First-principles data

According to PBEsol on HSE06 geometries, the complex formed by silicon substituting for hafnium and tungsten substituting for hafnium in monoclinic hafnium oxide in P21/c (charge 0, spin 1, about C1 symmetry, nucleus: Hf with 7 O at 2.07 to 2.30 Å, 3.33 Å from the atom with the most spin) (remark: hardly checked against measurements for such a metal; the isotropic part lacks core polarization) has a ¹⁷⁷Hf isotropic hyperfine parameter a_iso of 15.3 MHz and a dipolar ¹⁷⁷Hf hyperfine coupling constant T (A∥ = a_iso + 2T) of 0.52 MHz.

According to PBEsol on HSE06 geometries, yttrium substituting for hafnium in ordered Hf0.5Zr0.5O2 in Pc (polar orthorhombic phase, Hf and Zr in alternate (001) planes, charge 0, spin 1/2, about C1 symmetry, nucleus: Hf with 7 O at 2.02 to 2.22 Å, 2.21 Å from the atom with the most spin) (remark: a lower, rearranged state exists; the defect's images may have set the spin's place; the isotropic part lacks core polarization) has a ¹⁷⁷Hf isotropic hyperfine parameter a_iso of -16.2 MHz and a dipolar ¹⁷⁷Hf hyperfine coupling constant T (A∥ = a_iso + 2T) of -0.39 MHz.

According to hybrid DFT (HSE06), Si on Hf's site next to Si on Hf's site in HfSiO4 in I41/amd (charge +1, spin 1/2, about C1 symmetry, nucleus: Hf with 8 O at 2.07 to 2.30 Å, 4.23 Å from the atom with the most spin) (remark: the isotropic part lacks core polarization) has a ¹⁷⁷Hf isotropic hyperfine parameter a_iso of -1.27 MHz and a dipolar ¹⁷⁷Hf hyperfine coupling constant T (A∥ = a_iso + 2T) of 0.13 MHz.